DFT results

orthorhombic Ti₃MoN₂ (100) (space group Imm2, no. 44), 6.2 Å film / DFT (PBEsol) / work function: 3.7 eV
AlCu (space group R-3m), (11-20) surface, 6.9 Å film / DFT-LDA / work function: 4.5 eV
orthorhombic SbNbTe₄ (space group Pmn2₁, no. 31), atomically thin sheet, 2 layers / PBE+D3(BJ) / work function: 4.4 eV
rhombohedral MgZrN₂ (11-20) (space group R-3m, no. 166), 4.8 Å film / rVV10 / work function: 3.8 eV
orthorhombic TiSi (100) (space group Cmmm, no. 65), 5.4 Å film / r2SCAN+rVV10 / work function: 4.0 eV
orthorhombic Au₂SnTe₃ (100) (space group Imm2, no. 44), 6.8 Å film / DFT (PBEsol) / work function: 4.7 eV
α-Ta₂C (10-10) (space group P-3m1, no. 164), 13.4 Å film / DFT (PBEsol) / work function: 3.7 eV
tetragonal NbTe₄ (110) (space group P4/mcc, no. 124), 14.0 Å film / DFT (PBE) / work function: 4.0 eV
monoclinic Ni₂Cu₃ (100) (space group C2/m, no. 12), 10.8 Å film / r2SCAN+rVV10 / work function: 4.9 eV
tetragonal CoCuAl₂ (110) (space group P4/mmm, no. 123), 6.0 Å film / DFT (PBEsol) / work function: 4.8 eV
fluorite-type NiSi₂ (110), 5.8 Å film / DFT (PBE) / work function: 5.0 eV [measured: NiSi2 (Fm-3m): work function 5.03 eV]
Li3In (space group Fm-3m), (110) surface, 7.0 Å film / DFT (PBE) / work function: 3.4 eV
hexagonal TiGe (0001) (space group P6₃/mmc, no. 194), 10.1 Å film / DFT-LDA / work function: 4.7 eV
orthorhombic Zr₂NbCN₂ (010) (space group Imm2, no. 44), 9.1 Å film / optB88-vdW / work function: 3.1 eV
PtNi2Al3 (space group Cmmm), (010) surface, 12.3 Å film / DFT (PBE) / work function: 4.9 eV
MgNSe3, neutral Se-on-Mg antisite in a sheet, 30-atom cell / DFT (PBEsol) (remark: doubtful) / work function: 5.0 eV
tetragonal TiNbCu₂ (110) (space group P4mm, no. 99), 6.6 Å film / DFT (r2SCAN) / work function: 4.4 eV
TaS₂, atomically thin sheet / DFT (PBEsol) / work function: 5.2 eV
tetragonal ScGaAl₂P₄ (110) (space group P4/mmm, no. 123), 5.2 Å film / DFT (r2SCAN) / work function: 4.8 eV
Cs₂NF, (100) surface slab, about 7 Å thick (on the ordered crystal's own axes), with K for the outermost Cs / PW91 / work function: 1.5 eV
fcc Co (111), 12.2 Å film / DFT (PBE) / work function: 5.0 eV [measured: Co (fcc, Fm-3m): work function 5 eV]
hexagonal Co₃Ga (0001) (space group P6₃/mmc, no. 194), 8.1 Å film / DFT (r2SCAN) / work function: 4.9 eV
rhombohedral TiTaC₂ (11-20) (space group R-3m, no. 166), 7.7 Å film / DFT (PBE) / work function: 4.0 eV
monoclinic Sc₂InAl₂N₅ (100) (space group C2/m, no. 12), 4.4 Å film / DFT-LDA / work function: 3.3 eV